First-principles data

With r²SCAN+rVV10, we obtain for BiO6Ti2Tl in #123 a computed least direct gap of 2.43 eV.

With HSE06, we obtain for CaGe3Te4 in #221 a computed least direct gap of 0.77 eV.